formula  space group  method  direct optical absorption onset E_onset at 1 μm⁻¹ [eV]  calculated offset of the absorption onset above the band gap [eV]  direct optical absorption onset E_onset at 10 μm⁻¹ [eV]  α_dir(589 nm) [per μm]  photovoltaic efficiency limit of a 0.5 μm film from direct optical transitions [%]
Li4Ni3FeP4O16  Pm  r²SCAN+U shifted to the HSE06 gap  4.57  1.32  5.32  0.00  0.2
rubidium potassium cerium fluoride (Rb2KCeF6)  P21/c  r²SCAN+U shifted to the HSE06 gap  5.44  1.54  9.35  0.00  0.0
CdNH2I  Pmma  r²SCAN+rVV10 shifted to the HSE06 gap  4.24  0.82  4.83  0.00  0.1
Cs2IrOCl5  Cmcm  r²SCAN+rVV10 shifted to the HSE06 gap  2.94  0.11  3.84  0.00  4.3
Rb2CdP2O6  R-3m  r²SCAN shifted to the HSE06 gap  5.25  0.23  6.04  0.00  0.0
barium niobium fluoride (Ba3NbF10)  Cmcm  r²SCAN shifted to the HSE06 gap  5.83  2.31  8.95  0.00  0.2
BaVO6As  P21/c  r²SCAN shifted to the HSE06 gap  4.32  0.04  4.64  0.00  0.0
CeK2Si3O9  P63/m  r²SCAN shifted to the HSE06 gap  4.29  0.22  4.40  0.00  0.0
C10H10Cl2N2O8  P21/c  r²SCAN+rVV10 shifted to the HSE06 gap  3.95  0.06  4.21  0.00  0.1
strontium yttrium neptunium oxide (Sr2YNpO6)  P21/c  r²SCAN shifted to the HSE06 gap  3.56  0.44  5.67  0.00  0.7
sodium technetium chloride (Na3TcCl7)  Cm  r²SCAN+rVV10 shifted to the HSE06 gap  3.21  0.04  3.38  0.00  2.6
C13H9BrOS  P21  r²SCAN+rVV10 shifted to the HSE06 gap  3.25  0.33  3.25  0.00  2.2
LiYC2O6  C2/c  r²SCAN shifted to the HSE06 gap  7.09  0.31  7.66  0.00  0.0
C13H10CuN2O6  P-1  r²SCAN+rVV10 shifted to the HSE06 gap  3.59  0.07  4.38  0.00  0.6
La2CN3Br  Cmmm  r²SCAN shifted to the HSE06 gap  3.44  0.80  4.25  0.00  1.1
C4H14CdCl4N2  P21/c  r²SCAN+rVV10 shifted to the HSE06 gap  5.35  0.46  5.58  0.00  0.0